According to HISS, the (100) surface of HfZrZn4 (Immm) (4.3 Å film) has a vacuum work function of 4.25 eV.